At the transition-state theory on RPBE//r2SCAN+rVV10 level, the etch step (*Si)3SiH + HBr(g) → (*Si)3SiBr + H2(g) (HBr replacing H) on Si(111) with a full layer of H, one on each top Si atom (surface area of 1.15 nm² per cell) (remark: r2SCAN+rVV10 missed its lab check on barriers) shows a log10 of the rate per vacant site in s⁻¹ for barrier crossing from the gas phase, 1 Torr and 25 °C of -22.0, a log10 of the rate per vacant site in s⁻¹ for barrier crossing from the gas phase, 1 Torr and 250 °C of -11.2 and a log10 of the rate per vacant site in s⁻¹ for barrier crossing from the gas phase, 1 Torr and 600 °C of -5.4.